At the MACE-MPA-0 (machine-learned potential) level, W7Co (Cmmm) shows a B<sub>0</sub> of 306 GPa.